First-principles data

crystal & system & method & remark & F 1s XPS binding energy referred to the vacuum level of the surface before adsorption and calibrated to a single measured peak [eV] \\
\hline
Si(100)-(2×1), with one NH2 and one H on each dimer, and every NH2 on the same side of the row & F atom (bonded to Si of the surface; one of 2 alike) of reacted F2 (split into 2 × F (on Si)), coverage 0.85 per nm² & r²SCAN ΔSCF on r²SCAN+rVV10 geometries & other products may be lower & 689.92 \\